{"compound": "PdTl2Br5Cl", "space_group": "I4mm", "method": "mTASK", "mean electron mass [electron masses]": 0.74}
{"compound": "ScBiTe3", "space_group": "R3m", "method": "r²SCAN", "mean electron mass [electron masses]": 1.17}
{"compound": "rhombohedral Rb3K2CuAsP", "space_group": "R3m", "method": "GAM", "mean electron mass [electron masses]": 0.17}
{"compound": "MgMnBi2S4Cl2", "space_group": "C2/m", "method": "r2SCAN+rVV10", "remark": "not the ground state", "mean electron mass [electron masses]": 0.48}
{"compound": "monoclinic Sc3BiS6", "space_group": "P21/m", "method": "PBEsol", "mean electron mass [electron masses]": 1.06}
{"compound": "tetragonal Bi2O2ClBr", "space_group": "P4mm", "system": "2D sheet, 1 layer", "method": "r2SCAN+rVV10", "mean electron mass [electron masses]": 0.27}
{"compound": "monoclinic Ba5SnS6", "space_group": "C2/m", "method": "PBEsol", "remark": "doubtful", "mean electron mass [electron masses]": 0.45}
{"compound": "orthorhombic PbTi2O5", "space_group": "Pmmn", "method": "mBEEF", "remark": "doubtful", "mean electron mass [electron masses]": 1.60}
{"compound": "Rb2Bi2O5", "space_group": "P1", "method": "PBEsol", "remark": "doubtful: the cells may differ in a second way, such as a distortion that only some of them made, so their differences needn't come from the stated change", "mean electron mass [electron masses]": 2.00}
{"compound": "monoclinic Ga3AlSe2S2", "space_group": "Cm", "method": "rev-vdW-DF2", "remark": "doubtful", "mean electron mass [electron masses]": 0.51}
{"compound": "orthorhombic In3As2Sb", "space_group": "Cmc21", "method": "HISS", "mean electron mass [electron masses]": 0.03}
{"compound": "monoclinic VH4O2I2", "space_group": "C2/m", "method": "PBEsol", "remark": "doubtful", "mean electron mass [electron masses]": 1.11}